Simulation summary

We ran GGA-PBE on LiAuO (Fddd) and found that its m<sub>e</sub>* is 1.38 m_e.
When Ca2Br3Cl (Pm) (+2.4% uniaxial strain along [001], other dimensions held) is calculated with GGA-PBEsol, the m<sub>e</sub>* is 0.67 m_e.
When ordered SnS<sub>1.75</sub>Se<sub>0.25</sub> (R3m) (+2% [0001] uniaxial strain) is calculated with PBE+D3, the m<sub>e</sub>* is 0.44 m_e.
When alpha-BFO ((0001) in-plane biaxial strain of -1.5%) is calculated with GGA-PBEsol (remark: doubtful), the m<sub>e</sub>* is 6.05 m_e.